With HSE, we obtain for Si on Hf's site next to Zr on Hf's site in monoclinic HfO2 in P21/c (charge +1, spin 1/2, about C1 symmetry, nucleus: O with 1 Si at 1.78 Å, 1 Hf at 2.39 Å and 1 Zr at 2.52 Å, 2.18 Å from the atom with the most spin) a N$_{p}$↑ − N$_{p}$↓ in the atom's PAW sphere of 0.387 electrons. With r²SCAN, we obtain for a defect pair of a B-on-Si substitution and a Ge-on-Si substitution in alpha-quartz SiO$_{2}$ (M$_{tot}$ = 1 μ_B at q = 0, M$_{tot}$ = 0 μ_B at q = -1) (remark: this method missed its lab check) an E(0/-1) - E$_{VBM}$ of 1.05 eV and an E$_{CBM}$ - E(0/-1) of 5.56 eV.